Computed values

| compound | symmetry | method | volume per atom [A^3/atom] |
|---|---|---|---|
| W3Ni2N | P4_132, #213 | r2SCAN | 12.1 |